Simulation summary

With LDA, we obtain for Se substituting for B in W2FeB2 [P4/mbm] (1 in 12) (remark: doubtful: it includes the strain energy of another functional's geometry) a substitution energy of 4.52 eV.

With optB88-vdW, we obtain for a neutral Al-on-Ru antisite (AlRu) (14-fold site) in rhombohedral Ru$_3$PtAl$_4$ [R-3m, rhombohedral] (32-atom cell) a density of states within about 0.4 eV of the Fermi level of 0.231 states/eV per atom.

With WC, we obtain for monoclinic SnSeO$_5$ [C2/c, monoclinic] a volume of 14.5 Å³/atom.

With HSE06, we obtain for orthorhombic LaCuNiGe$_2$ [Cmme, orthorhombic] a density of states within about 0.4 eV of the Fermi level of 0.320 states/eV per atom.